Computed values

crystal	space group	method	result
BaGeTeO6	P312	r²SCAN with the gap of HSE06, with independent particles	film's extinction coefficient k at 193 nm 0.42; film's refractive index n at 193 nm 2.17
tetragonal BaRe4B4	P42/n	r²SCAN, with independent particles	film's extinction coefficient k at 193 nm 2.02; film's refractive index n at 193 nm 1.99; thickness for an optical density of 3 at 193 nm 52 nm
tetragonal LaI2	I4/mmm	r²SCAN, with independent particles	film's extinction coefficient k at 193 nm 1.97; film's refractive index n at 193 nm 2.07
monoclinic HfIr2B2	Cc	r²SCAN with the gap of HSE06, with independent particles	film's extinction coefficient k at 193 nm 2.29; film's refractive index n at 193 nm 2.20; thickness for an optical density of 3 at 193 nm 45 nm
orthorhombic NiNb2O6	Pbcn	r²SCAN+U with the gap of HSE06, with independent particles	film's extinction coefficient k at 193 nm 1.52; film's refractive index n at 193 nm 2.57
trigonal HfGe2N4	P-3m1	r²SCAN with the gap of HSE06, with independent particles	film's extinction coefficient k at 193 nm 0.84; film's refractive index n at 193 nm 2.63
orthorhombic CdZn2TeIBr3	Imm2	r²SCAN with the gap of HSE06, with independent particles	film's extinction coefficient k at 193 nm 1.22; film's refractive index n at 193 nm 2.21
tetragonal NbVO4	I41md	r²SCAN+U with the gap of HSE06, with independent particles	film's extinction coefficient k at 193 nm 1.30; film's refractive index n at 193 nm 2.41
tetragonal Li2SrGeS4	I-42m	r²SCAN with the gap of HSE06, with independent particles	film's extinction coefficient k at 193 nm 1.12; film's refractive index n at 193 nm 2.98
rhombohedral Sb3AsO6	R-3m	r²SCAN+rVV10 with the gap of HSE06, with independent particles	film's extinction coefficient k at 193 nm 1.43; film's refractive index n at 193 nm 2.47
monoclinic CuI	C2/m	r²SCAN+rVV10 with the gap of HSE06, with independent particles	film's extinction coefficient k at 193 nm 1.36; film's refractive index n at 193 nm 2.55
beta-SbO2	C2/c	r²SCAN+rVV10 with the gap of HSE06, with independent particles	film's extinction coefficient k at 193 nm 0.84; film's refractive index n at 193 nm 2.55
Ir4GaGe3	R3	r²SCAN+rVV10, with independent particles	film's extinction coefficient k at 193 nm 2.52; film's refractive index n at 193 nm 2.80; thickness for an optical density of 3 at 193 nm 40 nm
tetragonal LiAgIn2S4	I-4	r²SCAN+rVV10 with the gap of HSE06, with independent particles	film's extinction coefficient k at 193 nm 1.26; film's refractive index n at 193 nm 2.57
orthorhombic Pd8O4BrCl7	Pmm2	r²SCAN with the gap of HSE06, with independent particles	film's extinction coefficient k at 193 nm 1.16; film's refractive index n at 193 nm 2.20
orthorhombic In4GaN5	Pna21	r²SCAN with the gap of HSE06, with independent particles	film's extinction coefficient k at 193 nm 1.21; film's refractive index n at 193 nm 2.26